Simulation summary

Formula & Space group & Method & Electron DOS mass m$_{de}$ [mₑ] & 300 K effective density of conduction-band states N$_{C}$ [per cm³] & CB1–CB2 separation [eV] & m$_{h}$* [mₑ] & Hole DOS mass m$_{dh}$ [mₑ] & Valence-band effective DOS at 300 K [per cm³] \\
\hline
C8H10N6O5 & P21 & r2SCAN+rVV10 & 13 & 1.1e+21 & 0.00 & 5.9 & 7.6 & 5.3e+20 \\